Crystal  Space group  Case  Method  Remark  Substitution energy [eV]
PbCdTe2  R-3m, #166  I_Te, 1/14 substitution  LDA  doubtful: it includes the strain energy of another functional's geometry  -0.62
Co3NiSi8  Pm-3m, #221  Zn_Si, 1/16 substitution  PET-OMAD-S (machine-learned potential)  -  1.08
SnSi4C3Ge2  Cm, #8  P_Ge (site 2 of 2), 1/6 substitution  PBE  -  -0.78
ZrTaC2  P4/mmm, #123  Ti_Ta, (001)-oriented, in-plane biaxial strain of -1.6%, 1 of 8 sites doped  PET-OMAD-S (machine-learned potential)  -  -0.32